1. bond scission in adsorbed SiBrCl yielding SiBr* + Cl* on the Si/Ti-terminated (131) plane of the C54 polymorph of TiSi2 (Miller indices for a < b < c): harmonic transition-state theory on r2SCAN+rVV10//rev-vdW-DF2 (remark: the same calculation in rev-vdW-DF2 missed its lab check on barriers; a lower minimum than the products' lies just after the saddle) log10 k_b (s⁻¹ per site, unit coverages) at 300 °C 13.1
2. molybdenum [Im-3m, No. 229], boron atoms inserted at random interstitial positions, N_defects/N_sites = 6.0/100: PBEsol typical d_NN(B–B) 3.88 Å, typical d_NN(B→Mo) 2.00 Å, typical d_NN(Mo–Mo) 2.64 Å
3. SiGe:Al (F-43m, N_Al = 3.7×10²⁰ cm⁻³, 1.56% of Ge sites), ordered alloy, neutral dopants in a periodic supercell, undoped r2SCAN lattice parameters, without SOC: TASK on r2SCAN geometries (remark: not checked against measurements) E_c(L) − E_CBM in the undoped host 0.541 eV, doping-induced shift of the L valley relative to the conduction band edge 0.001 eV
4. amorphous In-Ga-Zn-O (In:Ga:Zn = 1:2:1), Zn atom (bonded to 4 O and 1 H; to 4 O without the defect; 2.05 Å from the defect) at interstitial H (charge -1; as H on metal; nearest metals Ga at 1.6 Å, Zn at 2.1 Å, Ga at 2.7 Å, Ga at 3.1 Å and Ga at 3.2 Å): LAK on r2SCAN geometries (remark: such values missed their lab check; a learned potential made the glass; usually not the lowest form at this charge; includes a lasting rearrangement of the glass) ⁶⁷Zn NQCC (C_Q) 30.6 MHz
5. aqueous cleavage of the Si-C bond of Si(OH)3-CH2Cl (a cluster model of a low-k film, as made or after a plasma) by F⁻, 3 extra explicit H2O, [etchant] = 1 M, associative pathway: DLPNO-CCSD(T)/CBS//B3LYP-D4 plus ωB97M-V/SMD solvation (remark: this method missed its lab check; the change with temperature is unreliable) log10 of the per-bond transition state theory rate in s⁻¹ at 80 °C in 1 M etchant -7.0
6. amorphous In-Ga-Zn-O (In:Ga:Zn = 1:1:4), O atom (bonded to 1 In and 3 Zn; 3.50 Å from the defect) at an O vacancy holding two H (charge +2; as one H on metal and a hydroxyl; the missing O was bonded to 2 Ga and 1 Zn; nearest metals Ga at 1.8 Å, Zn at 1.9 Å, Ga at 2.0 Å, Ga at 3.2 Å and Ga at 3.4 Å): LAK on r2SCAN geometries (remark: such values missed their lab check; a learned potential made the glass) ¹⁷O quadrupole coupling constant (C_Q) 3.29 MHz
7. monoclinic hafnia, As replacing O, O site, CN = 4 (Hf), d_avg = 2.20 Å, M = 1 μB (q = +4), 0 μB (q = +3): r2SCAN + one-dimensional multiphonon theory with HSE06 coupling (remark: it has rearranged away from the named sites; one charge is never the lowest (negative U); the host also self-traps holes; the repulsion is overstated; depends on where the coupling is taken; such values missed their lab check badly, and real capture can be far faster) hole capture cross section by direct multiphonon emission at room temperature for the defect in charge state +3 1.8e-22 cm²
8. Na3B20 [Cmmm], r2SCAN structure, axes c < a < b: HSE06 Sharvin conductance per unit area through the (111) plane 0.220 ×10¹⁵ S/m²
9. nickel monoaluminide [Pm-3m, No. 221], step running along the [1-11] direction on the (110) facet, obtained from the unreconstructed stepped (5 4 -1) surface with single-layer steps and 10.5 Å terraces: r2SCAN+rVV10 on rescaled PBEsol geometries (remark: this method missed its lab check) energy to form one repeat length of step edge 753 meV, step line energy 152.2 meV/Å
10. amorphous In-Ga-Zn-O (In:Ga:Zn = 2:1:1), O atom (neighbours Ga at 1.89 Å (which has 4 O), In at 2.07 Å (4 O), In at 2.30 Å (6 O); 2.07 Å from the defect) at an O vacancy (charge +2; the missing O was bonded to 4 In; nearest metals In at 2.1 Å, In at 2.2 Å, In at 2.6 Å, In at 2.9 Å and In at 3.5 Å): r2SCAN with half a core hole (remark: such values missed their lab check; a learned potential made the glass) ΔE_onset (O K-edge XAS, relative to the same atom without the defect) -0.76 eV, O K-edge absorption centroid shift relative to the same atom without the defect -0.55 eV
11. O3≡Si• dangling bond near the SiO2/Si0.75Ge0.25(110) interface, with the Si0.75Ge0.25 pseudomorphically strained to Si, 4.3 Å into the amorphous SiO2 from interface 2, total charge 0, reaction: Si• + NH3 → Si-NH2 + H: r2SCAN + transition-state theory with a kT/h prefactor (remark: one path at one site in one model; the bonds that change differ from those named; an end point may not be fully relaxed; the products have a lower arrangement; not checked against measurements) decadic logarithm of the ZPVE-corrected rate constant of the reverse reaction in s⁻¹ at 125 °C 9.3, decadic logarithm of the ZPVE-corrected rate constant of the reverse reaction in s⁻¹ at 400 °C 11.0
12. Rh(acac)2* + H* → Rh(acac)* + Hacac* on Rh(111), Hacac: acetylacetone (enol), acac: acetylacetonate: harmonic transition-state theory on rev-vdW-DF2 (remark: this method missed its lab check on barriers; only an estimate, as no saddle converged) log10 of the forward rate constant in s⁻¹ at 200 °C, per site at unit coverages -3.4, log10 of the forward rate constant in s⁻¹ at 300 °C, per site at unit coverages -0.1, log10 of the forward rate constant in s⁻¹ at 400 °C, per site at unit coverages 2.3, log10 k_b (s⁻¹ per site, unit coverages) at 300 °C 7.2
13. bare Cu(111), band of the C-C stretch of CH bonded to two C (mixed with the bend of CH bonded to two C; the highest in wavenumber of 3 such; 2 modes per cell) at the reacting site after the step aniline → NHPh* + H* (aniline dissociates at a bond to H), 0.9 nm² cell: r2SCAN+rVV10 (remark: the product may have lower forms) mean bond distance of the stretching bonds 1.395 Å, Cartesian spring constant between the bonded atoms along the internuclear axis 31.4 eV/Å², relative weight of the specified vibration in the band 51 %
14. unmodified ruthenium (0001), ordered monolayer of the carboxylic acid C13H10O2 (R-COOH → RCOO* + ½ H2, R = biphenyl-4-yl), 2-molecule cell, 3.97 molecules/nm²: r2SCAN+rVV10 on rev-vdW-DF2 geometries (remark: this kind of calculation missed its lab check; such changes were mostly too negative) work function shift relative to the uncoated surface -1.84 eV
15. AlMe2Cl adsorbed on bare bixbyite In2O3(111), coverage 0.56 per nm², intact: HSE06-D3//r2SCAN+rVV10 (remark: not checked against measurements; counts from the monomer, though the vapour can be largely dimers) electronic adsorption energy ΔE_ads, exothermic negative -3.19 eV
16. gaseous germanium tetrachloride (GeCl4), Cl atom (bonded to Ge; one of 4 alike), gas phase, single molecule: r2SCAN on r2SCAN+rVV10 geometries Bader effective charge of chlorine in the ground state -0.48 e, Bader charge of Cl with the core hole (hole charge included) 0.17 e